First-principles data

| Compound | Symmetry | Functional | Minimum optical phonon frequency ω_min at the Γ point (imaginary modes negative) [1/cm] |
|---|---|---|---|
| Ti3Sn | Pm-3m | PET-OMat-S (machine-learned potential) | 141.4 |